Formula & Symmetry & Method & Result \\
\hline
AgCuCdGeSe3S & P1 & PET-OMAD-S+D3(BJ) (machine-learned potential) & isotropic aggregate V$_S$ 1.729 km/s; Debye temperature Θ$_D$ from the average sound velocity 206.2 K \\
TaWNi & Ima2, #46 & MACE-MPA-0 (machine-learned potential) & isotropic aggregate V$_S$ 2.177 km/s; Debye temperature Θ$_D$ from the average sound velocity 297.2 K \\
Ga$_3$BP$_4$ & R3m, #160 & BEEF-vdW & isotropic aggregate V$_S$ 3.891 km/s; Debye temperature Θ$_D$ from the average sound velocity 483.6 K \\
YSc$_5$WO$_{12}$ & P1, #1 & PET-MAD-S 1.6 (machine-learned potential) & isotropic aggregate V$_S$ 3.868 km/s; Debye temperature Θ$_D$ from the average sound velocity 566.5 K \\
Co$_2$SnPb$_3$ & Fmm2, #42 & DFT (PBEsol) & isotropic aggregate V$_S$ 1.845 km/s; Debye temperature Θ$_D$ from the average sound velocity 228.0 K \\
ordered GdAs$_{0.2}$Sb$_{0.8}$ & I4/mmm, #139 & DFT (PBEsol) & isotropic aggregate V$_S$ 2.170 km/s; Debye temperature Θ$_D$ from the average sound velocity 235.2 K \\
Ca$_2$WO$_5$ & C2/c, #15 & HSE06 hybrid DFT & isotropic aggregate V$_S$ 3.402 km/s; Debye temperature Θ$_D$ from the average sound velocity 475.0 K \\
Cd2Hg2SSeTe2 & #38 & Stillinger-Weber (force field) & isotropic aggregate V$_S$ 1.727 km/s; Debye temperature Θ$_D$ from the average sound velocity 185.3 K \\
ordered Ge$_{0.125}$Si$_{0.875}$ & Pmm2, #25 & DFT (PBEsol) & isotropic aggregate V$_S$ 4.699 km/s; Debye temperature Θ$_D$ from the average sound velocity 567.3 K \\
InAl$_3$Sb$_2$P$_2$ & P3m1, #156 & HSE06 hybrid DFT & isotropic aggregate V$_S$ 2.979 km/s; Debye temperature Θ$_D$ from the average sound velocity 333.1 K \\
Ga$_2$AlN$_2$As & Imm2, #44 & DFT (PBEsol) & isotropic aggregate V$_S$ 3.647 km/s; Debye temperature Θ$_D$ from the average sound velocity 498.8 K \\
BaTa$_2$O$_6$ & C2/m, #12 & DFT (PBEsol) & isotropic aggregate V$_S$ 2.502 km/s; Debye temperature Θ$_D$ from the average sound velocity 333.4 K \\
In$_2$AlGaS$_2$Te$_2$ & Pm, #6 & DFT (PBEsol) & isotropic aggregate V$_S$ 1.906 km/s; Debye temperature Θ$_D$ from the average sound velocity 214.4 K; hole conductivity effective mass (directional harmonic mean) 0.639 m_e \\
Rb2KInI3Br & Pm & PET-OMat-S (machine-learned potential) & isotropic aggregate V$_S$ 1.216 km/s; Debye temperature Θ$_D$ from the average sound velocity 112.0 K \\
Y4Se5S & P-1 & PET-OMat-S (machine-learned potential) & isotropic aggregate V$_S$ 2.461 km/s; Debye temperature Θ$_D$ from the average sound velocity 266.4 K \\
Pt$_4$AgTi$_3$Cu$_2$ & Pmmm, #47 & DFT (PBEsol) & isotropic aggregate V$_S$ 2.317 km/s; Debye temperature Θ$_D$ from the average sound velocity 317.3 K \\